First-principles data

Mg3WPd12 [P4/mmm]
functional: r²SCAN
mean imaginary part of the interband dielectric function from 800 to 2500 nm: 55